{"compound": "ordered TaSe0.25S1.75", "space_group": "Pm, #6", "method": "PET-MAD-S 1.6 (machine-learned potential)", "remark": "doubtful: it includes the strain energy of another functional's geometry", "energy of mixing from TaSe2 and TaS2 in the R3m structure [meV/atom]": 0.801}